Computed values

TaS2, freestanding sheet | DFT (LDA) | DOS within ~0.2 eV of EF 0.507 states/eV per atom